Simulation summary

1. bixbyite indium sesquioxide [Ia-3, no. 206], bromine replacing oxygen, charge +2, spin 1/2, about C1 symmetry, nucleus: In with 5 O at 2.06 to 2.22 Å and 1 Br at 2.97 Å, 5.12 Å from the atom with the most spin: r2SCAN on HSE06 geometries (remark: the isotropic part lacks core polarization) A_iso(¹¹⁵In) -52.2 MHz, axial hyperfine parameter b for indium-115 (with A∥ = a + 2b) 2.17 MHz
2. zinc-blende InP [F-43m], S on P's site next to a vacancy of P, charge +1, spin 1/2, about C1 symmetry, nucleus: In with 4 P at 2.55 to 2.56 Å, 4.23 Å from the atom with the most spin: r2SCAN on HSE06 geometries (remark: this charge is never the stable one; the isotropic part lacks core polarization; in a test radical the isotropic part was over 25% off the all-electron value) A_iso(¹¹⁵In) 120 MHz, axial hyperfine parameter b for indium-115 (with A∥ = a + 2b) 7.22 MHz